{"formula": "tetragonal Y₂MoO₆", "sg": "I4₁/acd, no. 142", "xc": "r²SCAN", "average electron effective mass [m_0]": 4.50}
{"formula": "Na3Ho3TeS8", "sg": "R-3m", "xc": "r²SCAN", "average electron effective mass [m_0]": 0.49}
{"formula": "orthorhombic K₂NaMnBr₅", "sg": "Cmc2₁, no. 36", "xc": "r2SCAN+U+rVV10", "average electron effective mass [m_0]": 2.30}
{"formula": "cubic Cs₂TlMoF₆", "sg": "Fm-3m, no. 225", "xc": "r2SCAN+U", "average electron effective mass [m_0]": 0.62}
{"formula": "orthorhombic Sc₃AlTe₆", "sg": "Cmc2₁, no. 36", "xc": "r2SCAN+rVV10", "average electron effective mass [m_0]": 0.82}
{"formula": "monoclinic RbLi₂IBr₂", "sg": "P2₁/m, no. 11", "xc": "r2SCAN+rVV10", "average electron effective mass [m_0]": 0.38}
{"formula": "LaWO4Br", "sg": "C2/m", "xc": "r²SCAN", "average electron effective mass [m_0]": 1.80}
{"formula": "cubic Cs₂NaYAt₆", "sg": "Fm-3m, no. 225", "xc": "r2SCAN+rVV10", "average electron effective mass [m_0]": 1.60}